r2SCAN predicts that HfNi4Be2Si2 [P4/mmm, tetragonal] (partner: Cu(001)) has a work of adhesion at the interface with Cu(001) calculated with the r2SCAN functional of 3.13 J/m^2. r2SCAN predicts that TaCoSi [Pnma] (partner: Cu(001)) has a work of adhesion at the interface with Cu(001) calculated with the r2SCAN functional of 3.54 J/m^2 and a W_ad/W_coh with Cu(001) (r2SCAN) of 1.01. r2SCAN gives Ti2Ni8IrPtAl4 [Cmm2, orthorhombic] a work of adhesion at the interface with Cu(001) calculated with the r2SCAN functional of 2.95 J/m^2 and a W_ad/W_coh with Cu(001) (r2SCAN) of 0.85. r2SCAN gives CrB-type MnB a work of adhesion at the interface with Cu(001) calculated with the r2SCAN functional of 2.81 J/m^2, a r2SCAN interface energy with Cu(001) of 1.33 J/m^2 and a W_ad/W_coh with Cu(001) (r2SCAN) of 0.81. r2SCAN gives Mg2Pd8P [P4/mmm, tetragonal] a work of adhesion at the interface with Cu(001) calculated with the r2SCAN functional of 3.10 J/m^2 and a W_ad/W_coh with Cu(001) (r2SCAN) of 0.89. r2SCAN predicts that HfNF [R-3m, rhombohedral] (partner: Cu(001)) has a work of adhesion at the interface with Cu(001) calculated with the r2SCAN functional of 0.17 J/m^2. r2SCAN gives Nb2IrBe2 [Immm, orthorhombic] (partner: Cu(001)) a work of adhesion at the interface with Cu(001) calculated with the r2SCAN functional of 3.45 J/m^2, a W_ad/W_coh with Cu(001) (r2SCAN) of 0.99 and a r2SCAN interface energy with Cu(001) of 1.09 J/m^2. r2SCAN gives Co2BeSi [Fm-3m, cubic] (partner: Cu(001), face: (1 0 0)) a work of adhesion at the interface with Cu(001) calculated with the r2SCAN functional of 3.72 J/m^2. r2SCAN predicts that TiWB3 [Cmcm, orthorhombic] (partner: Cu(001), face: (0 1 0)) has a work of adhesion at the interface with Cu(001) calculated with the r2SCAN functional of 3.51 J/m^2, a W_ad/W_coh with Cu(001) (r2SCAN) of 1.00 and a r2SCAN interface energy with Cu(001) of 2.05 J/m^2. r2SCAN gives ScRh4Si2 [Pnma] a work of adhesion at the interface with Cu(001) calculated with the r2SCAN functional of 2.60 J/m^2 and a W_ad/W_coh with Cu(001) (r2SCAN) of 0.74.